{"formula": "anti-CdI2-type dititanium monoxide", "sg": "P-3m1", "xc": "DFT-r2SCAN", "Tc assuming an effective Coulomb repulsion μ* of 0.10 [K]": 0.00, "Tc assuming an effective Coulomb repulsion μ* of 0.16 [K]": 0.00}
{"formula": "Hg2SO4", "sg": "P2/c", "case": "electrons", "xc": "HSE06 + SOC", "300 K Seebeck coefficient when doped to 1e+18 carriers per cubic centimeter [uV/K]": -391, "300 K Seebeck coefficient when doped to 1e+19 carriers per cubic centimeter [uV/K]": -200, "300 K Seebeck coefficient when doped to 1e+20 carriers per cubic centimeter [uV/K]": -62}